Computed values

With r2SCAN+rVV10 with HSE06 band edges, we obtain for a monoclinic MgV₂O₆(001)/tetragonal CuInSe₂(110) junction a VBO (MgV₂O₆ relative to CuInSe₂) of -2.49 eV and a CBO (MgV₂O₆ relative to CuInSe₂) of 0.75 eV. With r2SCAN+rVV10 with HSE06 band edges, we obtain for a tetragonal ZnSnP₂(100)/chalcopyrite MgGeP₂(001) junction (remark: not checked against measurements) a VBO (ZnSnP₂ relative to MgGeP₂) of 0.34 eV and a CBO (ZnSnP₂ relative to MgGeP₂) of -0.03 eV. Calculations on a tetragonal CuInSe₂(101)/tetragonal ZnGeAs₂(101) junction, fit 2 with r2SCAN+rVV10 (remark: this method missed its lab check) yield a VBO (CuInSe₂ relative to ZnGeAs₂) of -0.21 eV and a CBO (CuInSe₂ relative to ZnGeAs₂) of -0.79 eV. With r2SCAN+rVV10 with HSE06 band edges, we obtain for a monoclinic La₂SiO₅(100)/orthorhombic YF₃(101) junction a VBO (La₂SiO₅ relative to YF₃) of 3.42 eV and a CBO (La₂SiO₅ relative to YF₃) of -0.65 eV. With r2SCAN+rVV10 with HSE06 band edges, we obtain for a cubic CdS(110)/cubic CdSe(110) junction a VBO (CdS relative to CdSe) of -0.59 eV. With r2SCAN+rVV10 with HSE06 band edges, we obtain for a tetragonal AgGaSe₂(101)/tetragonal GeO₂(110) junction a VBO (AgGaSe₂ relative to GeO₂) of 2.90 eV and a CBO (AgGaSe₂ relative to GeO₂) of 0.54 eV. With r2SCAN+rVV10, we obtain for a cubic GaAs(110)/tetragonal Ga₂AsP(100) [zincblende (110)] junction (remark: not checked against measurements) a VBO (GaAs relative to Ga₂AsP) of 0.19 eV and a CBO (GaAs relative to Ga₂AsP) of -0.27 eV. Calculations on a tetragonal ZnGeAs₂(100)/cubic GaAs(100) junction, fit 2 with HSE06 (remark: not checked against measurements) yield a VBO (ZnGeAs₂ relative to GaAs) of 0.10 eV and a CBO (ZnGeAs₂ relative to GaAs) of -0.19 eV.